According to BEEF-vdW against the same mixture, trigonal NaSrCu₂P₂ (P-3m1, No. 164) (compare: mixture) has a formation energy from competing phases (BEEF-vdW) of 17 meV per atom.